{"formula": "Ba₃In₂P₄", "sg": "C2/c, #15", "xc": "r²SCAN", "computed largest gap near E_F [eV]": 1.523, "computed energy gap between occupied and unoccupied states [eV]": 1.523}
{"formula": "In₃Ga₂As₂Sb₃", "sg": "C2, #5", "case": "selenium-on-arsenic substitution (next to 4 In), on 1 of 6 sublattice sites", "xc": "PBEsol", "substitution energy [eV]": -0.11}
{"formula": "hexagonal YGaO3", "sg": "P63cm", "case": "P substituting for O (site 3 of 4), 1 in 18", "xc": "PBEsol+SOC", "total spin moment m_s of the cell [μ_B]": 1.003, "largest on-site spin moment [μ_B]": 0.241, "largest single-atom μ_orb (magnitude) [μ_B]": 0.001}
{"formula": "(11-20) NaAg₂TlSe₂ surface", "sg": "P-3m1, #164", "case": "film 8.9 angstroms in thickness", "xc": "HSE06", "IP [eV]": 4.90}